Sc₃Se [P1], neutral vacancy on the Sc sublattice (V_Sc) (14-fold site), 32-atom cell, Sc-rich by DFT (PBEsol) (remark: doubtful: it relaxed to a cell whose proportions differ from the given one's by over 8%) -> formation energy 2.01 eV
AsP₃ [Pm], two-dimensional crystal, 1 layer by HSE12 (remark: doubtful) -> electron affinity 3.67 eV
Hf₂Pt₂InBi [I4̄2d], neutral Bi-on-Pt antisite (Bi_Pt), 24-atom cell, from the pure elements by SCAN (remark: doubtful: it includes the strain energy of another functional's geometry) -> formation energy 6.73 eV
LiZrAu₄ [F4̄3m] by MACE-MPA-0 (machine-learned potential) -> volume 19.2 Å^3/atom
(0 0 1) CsAuSe₂S surface [C2/c], 7.0 Å film by r2SCAN meta-GGA -> surface energy per unit area 0.11 J/m2
Co2Cu3AgAl4 [Amm2] by r2SCAN meta-GGA -> volume 13.6 Å^3/atom
PdPtGe [P63mc], neutral Pd vacancy, 36-atom cell, from the pure elements by PET-OMat-S (machine-learned potential) -> formation energy 0.90 eV
(1 0 0) La₃Cu₂Sn₂ surface [Immm], 8.8 Å film by DFT-LDA (remark: doubtful: it includes the strain energy of another functional's geometry) -> surface energy per unit area 1.13 J/m2
SrMgCu₂Si₂ [P3̄m1] by HISS -> electronic density of states near the Fermi level (within about 0.4 eV) 0.327 states/eV per atom
ordered Cd₀.₈Hg₀.₂O [C2/m] by DFT (PBEsol) -> electronic density of states near the Fermi level (within about 0.2 eV) 0.291 states/eV per atom, G_VRH 34.25 GPa, Young's modulus (Voigt–Reuss–Hill average) 95.13 GPa, Poisson's ratio (Voigt–Reuss–Hill average) 0.389, polycrystalline P-wave velocity 4.519 km s⁻¹, polycrystalline transverse sound velocity 1.927 km s⁻¹
K₂AgAuTe₂ [P6̄m2] by DFT (PBEsol) -> electronic density of states near the Fermi level (within about 0.2 eV) 0.029 states/eV per atom, G_VRH 15.57 GPa, Young's modulus (Voigt–Reuss–Hill average) 39.75 GPa, elastic constant C11 86.02 GPa, elastic constant C12 46.43 GPa, elastic constant C13 10.56 GPa
(1 0 0) Pt₂NiCu₃ surface [C2/m], 3.9 Å film by HSE06 hybrid DFT -> work function Φ 4.87 eV